Calculated properties

the reaction Zr(N(CH3)2)4* → Zr(N(CH3)2)3* + N(CH3)2* on Al-terminated D023-ZrAl3(110)
functional: r2SCAN+rVV10//rev-vdW-DF2
remark: the same calculation in rev-vdW-DF2 missed its lab check
activation energy from the adsorbed reactant: 0.13 eV
ETS − E(gas-phase reactant): -2.68 eV

elementary step CH3F* → CH3* + F* on the Al/Cu-terminated θ-CuAl2(101) surface
functional: optB88-vdW//rev-vdW-DF2
remark: the same calculation in rev-vdW-DF2 missed its lab check
activation energy from the adsorbed reactant: 0.37 eV
ETS − E(gas-phase reactant): 0.11 eV

SiH3N(CH3)2* → N(CH3)2* + SiH3* on Si/NbSi2(10-12) (Si-terminated substrate, 13.7 added Si/nm²), 1.53 nm² cell
functional: r2SCAN+rVV10//rev-vdW-DF2
remark: the same calculation in rev-vdW-DF2 missed its lab check on clean surfaces' barriers; the surface itself rearranges; the layer has a lower arrangement that the search missed
activation energy from the adsorbed reactant: 0.55 eV

H elimination from adsorbed Rh(CH2CHCH2)(CO)2 to adsorbed Rh(CH2CCH2)(CO)2 on Si-terminated RhSi(011) (MnP-type, lattice axes b < a < c) carrying 7.6 I/nm², 1.58 nm² cell
functional: rev-vdW-DF2
remark: this method missed its lab check on clean surfaces' barriers; an adsorbed state may be short-lived
activation energy from the adsorbed reactant: 3.01 eV

reaction IrCp(CO)* → Ir(Cp)* + CO* on Ir(100)
functional: RPBE//rev-vdW-DF2
remark: an adsorbate's ring lies on the surface, and has nearly left its metal; an earlier saddle may be higher
activation energy from the adsorbed reactant: 0.70 eV

reaction Ru(PhEt)(chd)* → Ru(cyclo[CH2CHCHCHCHCH])(PhEt)* + H* on Ru(0001) precovered with 7.5 CO per nm², 1.59 nm² cell, PhEt: ethylbenzene, chd: 1,3-cyclohexadiene
functional: r2SCAN+rVV10//rev-vdW-DF2
remark: the same calculation in rev-vdW-DF2 missed its lab check on clean surfaces' barriers
activation energy from the adsorbed reactant: 0.79 eV
coverage-induced shift of the transition-state energy from its clean-surface value, both relative to the gas phase: -0.51 eV

reaction Ru(Me-amd)* → Ru(CH3NC(CH3)NCH2)* + H* on Al/Ru-terminated RuAl(110), Me-amd: N,N'-dimethylacetamidinate
functional: optB88-vdW//rev-vdW-DF2
remark: the same calculation in rev-vdW-DF2 missed its lab check
activation energy from the adsorbed reactant: 0.62 eV

reaction HfH(NH2)CpCl* → HfH(NH2)(Cp)* + Cl* on Hf/N-terminated HfN(100)
functional: r2SCAN+rVV10//rev-vdW-DF2
remark: the same calculation in rev-vdW-DF2 missed its lab check
activation energy from the adsorbed reactant: 0.38 eV

the reaction OCFO* → CO2* + F* on Cu(111)
functional: optB88-vdW//rev-vdW-DF2
remark: the same calculation in rev-vdW-DF2 missed its lab check
activation energy from the adsorbed reactant: 0.51 eV

reaction Mo(CH2CHCH2)Cp(CO)2* → Mo(CH2CCH2)Cp(CO)2* + H* on Mo(321) precovered with 10.8 O per nm², 1.67 nm² cell
functional: rev-vdW-DF2
remark: this method missed its lab check on clean surfaces' barriers; an adsorbed state may be short-lived; it may split as it lands
activation energy from the adsorbed reactant: 1.24 eV

elementary step SiH4* → SiH3* + H* on the Si termination of NiSi2(111) at 9.5 nm⁻² Cl precoverage, 1.15 nm² cell
functional: r2SCAN+rVV10//rev-vdW-DF2
remark: the same calculation in rev-vdW-DF2 missed its lab check on clean surfaces' barriers; the surface itself rearranges; the layer rearranges into a higher form than its reference, and a lower one may exist
activation energy from the adsorbed reactant: 1.58 eV
Ea,rev (from separately adsorbed products): 1.12 eV
ETS − E(gas-phase reactant): 1.40 eV
coverage-induced shift of the transition-state energy from its clean-surface value, both relative to the gas phase: 0.84 eV

Rh(acac)(CO)2* → Rh(CH3C(O)CHC(CH2)O)(CO)2* + H* on Rh(211) with 5.6 preadsorbed Al atoms per nm², 1.78 nm² cell, acac: acetylacetonate
functional: rev-vdW-DF2
remark: this method missed its lab check on clean surfaces' barriers; it may split as it lands
activation energy from the adsorbed reactant: 1.21 eV

SiHN(CH3)2* → SiN(CH3)2* + H* on the Mo/Si-terminated (110) surface of tetragonal MoSi2
functional: r2SCAN+rVV10//rev-vdW-DF2
remark: the same calculation in rev-vdW-DF2 missed its lab check; the top lies below the separated reactants or products
activation energy from the adsorbed reactant: 0.14 eV

AlClF_ads → AlF_ads + Cl_ads on aluminum-terminated Ni2Al3(10-11)
functional: r2SCAN+rVV10//rev-vdW-DF2
remark: the same calculation in rev-vdW-DF2 missed its lab check
activation energy from the adsorbed reactant: 0.27 eV

reaction Co(iPr-dad)2* → Co(CH3CH(CH3)NCHCNCH(CH3)CH3)(iPr-dad)* + H* on Si-terminated CoSi2(111) precovered with 6.1 Co per nm², 1.49 nm² cell, iPr-dad: 1,4-diisopropyl-1,4-diazabutadiene
functional: r2SCAN+rVV10//rev-vdW-DF2
remark: the same calculation in rev-vdW-DF2 missed its lab check on clean surfaces' barriers; may include the slab's own magnetism
activation energy from the adsorbed reactant: 0.22 eV
ETS − E(gas-phase reactant): -3.03 eV

loss of one CH3CH(CH2)CH3 ligand from adsorbed Al(CH3CH(CH2)CH3)3 to give adsorbed Al(CH3CH(CH2)CH3)2 and adsorbed CH3CH(CH2)CH3 on Al/Ni-terminated NiAl(110) carrying 1.8 PF3 per nm², 1.64 nm² cell
functional: rev-vdW-DF2
remark: this method missed its lab check on clean surfaces' barriers; an adsorbed state may be short-lived; the saddle has no imaginary mode on a rigid slab
activation energy from the adsorbed reactant: 0.23 eV

reaction Si2Cl6* → 2 SiCl3* on Co/Si-terminated CoSi(100) precovered with 0.6 iPr-dad per nm², 1.56 nm² cell, iPr-dad: 1,4-diisopropyl-1,4-diazabutadiene
functional: RPBE//rev-vdW-DF2
remark: an adsorbed state may be short-lived; the saddle is mainly another motion than the bond's breaking; further bonds break past the saddle; the reactant is unbound in this method, so this means little
activation energy from the adsorbed reactant: 0.36 eV

reaction SiH2SiH2* → 2 SiH2* on Sc/Si-terminated ScSi(010) (axes c < a < b)
functional: rev-vdW-DF2
remark: this method missed its lab check
activation energy from the adsorbed reactant: 0.68 eV

the reaction SiCl4* → SiCl3* + Cl* on Si-terminated TaSi2(10-12) precovered with 7.9 Cl per nm², 1.53 nm² cell
functional: optB88-vdW//rev-vdW-DF2
remark: the same calculation in rev-vdW-DF2 missed its lab check on clean surfaces' barriers; the surface itself rearranges; the layer rearranges into a lower form than its reference; the layer has a lower arrangement that the search missed; the barrier may be too high, as the path starts above the reactants' lowest state; counts from the reactant's rearranged layer; the top may be too high, as its layer is in a higher form than the reactant's; may include a further rebuilding of the surface; DFT didn't follow the whole path
activation energy from the adsorbed reactant: 2.18 eV

surface reaction Al(C2H5)3(a) → Al(C2H5)2(a) + C2H5(a) on Al-terminated Al3Ta(110) with Cl preadsorbed at 7.2 atoms nm⁻², 1.4 nm² cell
functional: r2SCAN+rVV10//rev-vdW-DF2
remark: the same calculation in rev-vdW-DF2 missed its lab check on clean surfaces' barriers; the surface itself rearranges; the layer rearranges into a lower form than its reference; the barrier may be far too high, as the path may not begin at the reactant's lowest pose; counts from the reactant's rearranged layer; the top may be too high, as its layer is in a higher form than the reactant's; may include a further rebuilding of the surface
activation energy from the adsorbed reactant: 0.72 eV

the reaction AlHI* → AlI* + H* on Al/Cu-terminated η2-CuAl(001) (axes b < c < a)
functional: optB88-vdW//rev-vdW-DF2
remark: the same calculation in rev-vdW-DF2 missed its lab check
activation energy from the adsorbed reactant: 0.71 eV

reaction Sc(Me-amd)Cp2* → Sc(cyclo[CCHCHCHCH])(Me-amd)(Cp)* + H* on Al/Sc-terminated Al3Sc(111) precovered with 6.9 CH3 per nm², 2.03 nm² cell, Me-amd: N,N'-dimethylacetamidinate
functional: r2SCAN+rVV10//rev-vdW-DF2
remark: the same calculation in rev-vdW-DF2 missed its lab check on clean surfaces' barriers
activation energy from the adsorbed reactant: 2.01 eV
ETS − E(gas-phase reactant): 1.29 eV

H2O* → OH* + H* on Si-terminated IrSi(011) (b < a < c) with 15.3 Si nm⁻² preadsorbed, 1.57 nm² cell
functional: rev-vdW-DF2
remark: this method missed its lab check on clean surfaces' barriers; the surface itself rearranges; the layer is metastable
activation energy from the adsorbed reactant: 0.17 eV
Ea,rev (from separately adsorbed products): 1.97 eV

TiCl3* dissociation to TiCl2* + Cl* on the Ti5Si3(0001) surface exposing both Si and Ti
functional: r2SCAN+rVV10//rev-vdW-DF2
remark: the same calculation in rev-vdW-DF2 missed its lab check; run without spin, with rev-vdW-DF2's change with spin added; the program warned about an electronic state
activation energy from the adsorbed reactant: 0.42 eV